Relaxed structures from a DFT study of the reaction Rh(CH2CHCH2)(CO)2* → Rh(CO)2* + CH2CHCH2* on Si-terminated MnP-type RhSi(011) (axes b < a < c) precovered with 7.6 Cl per nm²

They can include metastable forms and reference structures, such as a clean host or a free molecule. Learned potentials proposed many of the starting structures, and made any amorphous part.

A slab (Cl12Rh48Si48), relaxed in rev-vdW-DF2 with the first 48 atoms held:
108
Lattice="13.2151 0 0 -5.5688 11.9845 0 0 0 25" pbc="T T F"
Si 12.645 1.027 6
Si 5.431 1.414 6
Si 7.949 4.023 6
Si 0.735 4.41 6
Si 3.253 7.019 6
Si 9.255 7.406 6
Si -1.443 10.016 6
Si 4.559 10.403 6
Rh 10.353 0.718 6.726
Rh 1.421 2.201 6.726
Rh 5.657 3.714 6.726
Rh 9.94 5.197 6.726
Rh 0.961 6.71 6.726
Rh 5.244 8.194 6.726
Rh -3.735 9.707 6.726
Rh 0.548 11.19 6.726
Rh 3.475 0.243 6.992
Rh 7.711 1.756 6.992
Rh -1.221 3.239 6.992
Rh 3.015 4.752 6.992
Rh 7.298 6.235 6.992
Rh -1.681 7.748 6.992
Rh 2.602 9.231 6.992
Rh 6.838 10.744 6.992
Si 3.701 2.543 7.718
Si 9.702 2.93 7.718
Si -0.995 5.539 7.718
Si 5.006 5.926 7.718
Si 7.524 8.535 7.718
Si 0.31 8.922 7.718
Si 2.828 11.531 7.718
Si -4.386 11.918 7.718
Si 0.161 2.173 8.795
Si 6.162 2.559 8.795
Si 8.68 5.169 8.795
Si 1.466 5.556 8.795
Si 3.984 8.165 8.795
Si -3.23 8.552 8.795
Si -0.712 11.161 8.795
Si 5.289 11.548 8.795
Rh 6.848 0.35 9.521
Rh 11.084 1.863 9.521
Rh 2.152 3.346 9.521
Rh 6.388 4.859 9.521
Rh -2.544 6.343 9.521
Rh 1.692 7.856 9.521
Rh 5.975 9.339 9.521
Rh -3.004 10.852 9.521
Rh 4.233 1.401 9.718
Rh 8.448 2.949 9.745
Rh 3.755 5.947 9.746
Rh -0.471 4.389 9.758
Rh 8.054 7.402 9.786
Rh -0.957 8.91 9.763
Rh 3.363 10.391 9.796
Rh 7.568 11.921 9.785
Si 9.107 0.732 10.481
Si 1.953 1.093 10.474
Si 4.395 3.723 10.487
Si 10.466 4.071 10.494
Si -0.292 6.71 10.506
Si 5.771 7.061 10.518
Si 8.235 9.726 10.519
Si 1.067 10.054 10.499
Si 11.622 0.782 11.592
Si 0.971 3.453 11.65
Si 6.915 3.759 11.647
Si 9.46 6.403 11.589
Si 2.256 6.782 11.646
Si 4.801 9.397 11.616
Si 5.586 0.453 11.669
Si -2.423 9.855 11.653
Rh 3.286 0.198 12.205
Rh 7.679 1.543 12.197
Rh 2.986 4.577 12.212
Rh -1.357 3.107 12.251
Rh 7.168 6.074 12.281
Rh -1.765 7.595 12.279
Rh 2.494 9.097 12.338
Rh 6.779 10.562 12.335
Rh 0.649 1.151 12.443
Rh 4.981 2.639 12.45
Rh 9.209 4.142 12.476
Rh 0.29 5.649 12.465
Rh 4.537 7.141 12.509
Rh 8.833 8.594 12.464
Rh -0.161 10.126 12.461
Rh 4.153 11.621 12.512
Si 1.811 11.342 13.066
Si 2.71 2.324 13.291
Si 5.088 4.926 13.348
Si -1.948 5.245 13.294
Si 0.45 7.927 13.312
Si -4.163 10.992 13.303
Si 9.764 1.972 13.35
Si 6.617 8.229 13.351
Cl -0.528 2.115 14.349
Cl 8.03 5.098 14.379
Cl -3.01 7.942 14.368
Cl 3.342 8.094 14.421
Cl 5.534 10.979 14.423
Cl -1.745 5.128 15.349
Cl 9.582 1.96 15.412
Cl 2.661 2.403 15.354
Cl 5.015 4.893 15.412
Cl 0.282 8.104 15.374
Cl 6.69 8.14 15.412
Cl -4.008 10.973 15.361
